Computed values

RPBE on r2SCAN geometries predicts that Cr diffusion by exchange with a vacancy in IrO$_2$ (P4$_2$/mnm, tetragonal) (substitutional on the Ir site, paired with V_Ir) (remark: not checked against measurements) has an E$_b$(solute–vacancy), with E$_b$ > 0 for attraction of 0.01 eV.
DFT-HSE06 predicts that Pt$_{\mathrm{Ga}}$ in wurtzite GaN (P6$_3$mc, hexagonal) (charge -1, spin 1, about C3v symmetry, nucleus: N with 3 Ga at 1.90 to 1.91 Å and 1 Pt at 2.18 Å, 2.18 Å from the atom with the most spin, mean of 3 alike) has an a$_{iso}$(¹⁴N) of 16.2 MHz, a nitrogen-14 anisotropic hyperfine parameter (A∥ − a)/2 of 4.17 MHz, a ¹⁴N quadrupole coupling constant e²qQ/h of 0.59 MHz, an EFG asymmetry (V$_{xx}$ − V$_{yy}$)/V$_{zz}$ of 0.07, a net spin within the atom's Voronoi cell of 0.185 electrons and a site-projected net spin of s character (PAW sphere) of 0.013 electrons.
DFT-r2SCAN predicts that Zn migration by the vacancy mechanism in zinc-blende AlAs (F-43m) (path: the lowest for long-range travel, on Al's site, paired with a vacancy of Al, charge -4) (remark: the pair may not be bound; not checked against measurements) has an activation energy for migration of 1.76 eV.
harmonic transition-state theory on r2SCAN+rVV10//rev-vdW-DF2 predicts that the reaction Si2Cl6* → SiCl2SiCl3* + Cl* on Si-terminated Mo3Si(110) precovered with 3.0 CO per nm² (1.35 nm² cell) (remark: the same calculation in rev-vdW-DF2 missed its lab check on clean surfaces' barriers; DFT didn't follow the whole path; may be too fast, as any rise to the separated fragments isn't counted) has a log10 of the rate constant of the forward reaction in s⁻¹ at 200 °C of 10.7, a log10 of the rate constant of the forward reaction in s⁻¹ at 300 °C of 10.9 and a log10 of the rate constant of the forward reaction in s⁻¹ at 400 °C of 11.0.
DFT (LDA) predicts that polar orthorhombic (Pca21) HfO2 with Mg on 3.12% of the cation sites and W on 3.12% of the cation sites (stress-free, one quasi-random Hf30MgWO64 cell) has a mean static dielectric constant at fixed strain of 21.7, an ε$_{11}$^S (static, a = long axis) of 19.6, a strain-clamped static dielectric constant ε$_{bb}$ of 23.8 and an ε$_{33}$^S (static, polar axis c) of 21.7.
r2SCAN+rVV10 on rev-vdW-DF2 geometries predicts that an ordered monolayer of the amine C4H11N (R-NH2 → RNH2*, R = butyl) on bare RuO2(110) (2.55 molecules per nm², 1 per cell) (remark: this kind of calculation missed its lab check; r2SCAN+rVV10's magnetism here may be an artefact; such changes were mostly too negative; without spin, though the layer may be magnetic) has a coating-induced work function change of -1.81 eV.
harmonic transition-state theory on optB88-vdW//rev-vdW-DF2 predicts that loss of one Br atom from adsorbed SiBrI$_2$ to the surface, forming SiI$_2$* and Br*, on Si-terminated Mo$_5$Si$_3$(110) (remark: the same calculation in rev-vdW-DF2 missed its lab check on barriers; further bonds break past the saddle) has a log10 of the rate constant of the forward reaction in s⁻¹ at 200 °C of 11.5, a log10 of the rate constant of the forward reaction in s⁻¹ at 300 °C of 11.7, a log10 of the rate constant of the forward reaction in s⁻¹ at 400 °C of 11.9 and a log10 of the backward rate constant in site⁻¹ s⁻¹ at 300 °C and unit coverages of 4.2.
LAK on r2SCAN geometries predicts that an In atom (with a share of the trapped electrons; neighbours O at 2.10, 2.20, 2.27 and 2.29 Å; nearest metal In at 2.83 Å; 3.26 Å from the defect) at interstitial H (charge -1; as a hydroxyl; nearest metals In at 2.6 Å, In at 2.7 Å, In at 2.9 Å, In at 3.2 Å and In at 3.2 Å) in a-In$_2$O$_3$ (remark: such values missed their lab check, which had only other elements; a learned potential made the glass; metals trap two of the electrons, and in HSE06 such forms are almost never as stable as charge +1; includes a lasting rearrangement of the glass) has a C_Q(¹¹⁵In) of -238 MHz and an electric-field-gradient (EFG) asymmetry η of 0.28.
ωB97M-V//ωB97X-D3(BJ) predicts that the gas-phase dissociation NbF5(NCMe)⁺ (rearranged) → NbF5⁺ + MeCN (NCMe: acetonitrile) (remark: not checked against measurements) has a reaction energy for dissociation at 0 K of 2.42 eV.
LC-ωPBE-D3(BJ)/SMD//B3LYP-D4 with no outer waters predicts that the conversion of [Sb(OH)$_3$] to [Sb(H$_3$SiO$_4$)(OH)$_2$] in water with uptake of H$_4$SiO$_4$ and release of H$_2$O (ligand, in any protonation state: silicate) (remark: not checked against measurements, and ωB97M-V/SMD's mean absolute error on binding constants is 9.3 log units) has a log K at 25 °C of 0.5.
DFT-HSE06 gives the (F$_{\mathrm{O}}$ + C$_{\mathrm{Al}}$) complex in α-Al$_2$O$_3$ (charge +3, spin 1/2, about C1 symmetry, nucleus: Al with 6 O at 1.83 to 2.00 Å, 1.88 Å from the atom with the most spin) a net spin within the atom's Voronoi cell of -0.009 electrons, a site-projected net spin of s character (PAW sphere) of -0.003 electrons, a spin-up minus spin-down p occupation in the atom's PAW sphere of -0.005 electrons and a d-projected spin magnetization within the atom's PAW sphere of -0.002 electrons.
RPBE predicts that diffusion of the Si self-interstitial along the Σ3 (112)[1-10] symmetric tilt grain boundary in fluorite CoSi2 (remark: not checked against measurements; the defect's lowest form includes an antisite, and might come apart) has a defect formation energy at the boundary minus that of the same defect in bulk CoSi$_2$ of -0.02 eV.
DFT-r2SCAN predicts that an In atom (neighbours O at 2.12, 2.14, 2.15, 2.19, 2.29 and 2.45 Å; nearest metal Ga at 3.16 Å; 2.88 Å from the defect) at interstitial H (charge +1; as a hydroxyl; nearest metals Ga at 2.5 Å, Zn at 2.6 Å, Zn at 2.8 Å, In at 2.9 Å and In at 2.9 Å) in amorphous In-Ga-Zn oxide (In:Ga:Zn = 2:3:1) (remark: such values missed their lab check, which had only other elements; a learned potential made the glass) has a C_Q(¹¹⁵In) of -176 MHz and an electric-field-gradient (EFG) asymmetry η of 0.78.
optB88-vdW//rev-vdW-DF2 gives the reaction AlCl3* → AlCl2* + Cl* on Co(0001) (remark: the same calculation in rev-vdW-DF2 missed its lab check; it probably has a faster way to split; an earlier saddle may be higher; a reactant or product has no intact minimum) an E$_{TS}$ relative to the gas-phase reactant of -1.79 eV.
DFT-PBEsol gives the band of the skeletal bend at C bonded to Mo and O (mixed with the skeletal bend at Mo bonded to five C and O; skeletal bend at O bonded to C and Hf; the 4th highest in wavenumber of 4 such; one mode per cell) at the reacting site after the step Mo(CO)6 → Mo(CO)5* + CO on hydroxylated monoclinic HfO$_2$(-111) slab carrying 2.3 bridging and 2.3 terminal OH groups per square nanometer (cell area 1.3 nm²) (remark: not checked against measurements; the product may have lower forms) a surface-normal component of the infrared intensity per cell of 0.1 km/mol.
r2SCAN+rVV10 gives a perovskite SrTiO$_3$/SrZrO$_3$ (110) superlattice (2/2 periodicity in cation planes, stress-free cell of Pc symmetry) (remark: not checked against measurements) a calculated band gap of 3.08 eV.
HSE06 on r2SCAN+rVV10 geometries gives antipolar orthorhombic (Pbca) Hf0.5Zr0.5O2 with La on 12.5% of the cation sites and compensating vacancies on 3.12% of the O sites (clamped to the polar phase's (001) plane at -2% biaxial strain, in its own lowest orientation, one quasi-random Hf14Zr14La4O62 cell) (remark: not checked against measurements) a calculated band gap (counting any defect levels) of 5.36 eV.
r2SCAN+rVV10 gives layered hexagonal AlN alloyed with Zn and Ti (8.33% and 8.33% of the cation sublattice, respectively), flat layers imposed (epitaxially strained to the (0001) plane of the wurtzite phase at -2% biaxial strain, single Al$_{40}$Zn$_4$Ti$_4$N$_{48}$ SQS) an effective coordination number of Al of 3.3, a mean bond length around Al of 1.783 Å, an effective coordination number of Zn of 3.1, a mean bond length around Zn of 1.865 Å, an effective coordination number of Ti of 3.6 and a mean bond length around Ti of 1.852 Å.
LAK on r2SCAN geometries gives GaSb (F-43m) with Ge on 3.12% of the Ga sites (5.5×10²⁰ cm⁻³) (periodic array of neutral dopants, at the undoped r2SCAN+rVV10 lattice, no spin-orbit coupling) (remark: not checked against measurements; the sampled k-points may miss some valleys) a Fermi energy above the conduction band edge for jellium doping of the pure host to the same electron density of 0.462 eV.
r2SCAN+rVV10 on rev-vdW-DF2 geometries gives an ordered monolayer of the carboxylic acid C19H38O2 (R-COOH → RCOO* + ½ H2, R = octadecyl) on clean aluminum (111) surface (remark: this kind of calculation missed its lab check) a surface density that minimises the energy per adsorbed molecule (3.63, 4.15 and 4.84 compared) of 4.15 molecules/nm².
LAK on r2SCAN geometries gives an O atom (bonded to 1 Ga and 3 Zn; 2.49 Å from the defect) (the lower in coupling of 2 such) at an O vacancy holding one H (charge +1; as H on metal; the missing O was bonded to 5 Zn; nearest metals Zn at 1.9 Å, Zn at 2.3 Å, Zn at 2.3 Å, Zn at 2.4 Å and Zn at 2.7 Å) in amorphous ternary oxide containing gallium and zinc in a mole ratio of 1 to 5 (remark: such values missed their lab check; a learned potential made the glass) a ¹⁷O NMR quadrupolar coupling parameter C_Q of -3.43 MHz.
r2SCAN with a full core hole predicts that an O atom (neighbours Zn at 2.07 Å (which has 5 O), In at 2.08 Å (5 O), In at 2.10 Å (6 O), In at 2.20 Å (6 O)) in amorphous In-Zn oxide (In:Zn = 5:1) (defect-free, quenched sample 1, 1 eV broadening, energy scale calibrated to ZnO's measured peak) (remark: not checked against measurements; a learned potential made the glass) has an O K-edge absorption cross section at the 1st of 2 peaks of 0.91 Mb and an O K-edge XAS intensity at the top of peak 2 of 2 (as a cross section) of 0.73 Mb.
DFT-r2SCAN predicts that vacancy-trapped argon in W (Im-3m, cubic) (argon with 14 W in its first coordination shell) has a ħω_min of the three Ar normal modes (frozen host) of 18 meV, an Ar vibrational energy ħω (middle of three modes, frozen host lattice) of 18 meV and a vibrational quantum hν of Ar in a rigid host (stiffest of three modes) of 18 meV.
rev-vdW-DF2 predicts that SiH$_4$ on Si-terminated C54 TiSi$_2$(111) with 6.6 preadsorbed I atoms per nm² (surface cell area 1.36 nm²) (remark: the surface itself rearranges; an adsorbed state may be short-lived) has a d_Si–H of the adsorbed species of 1.49 Å.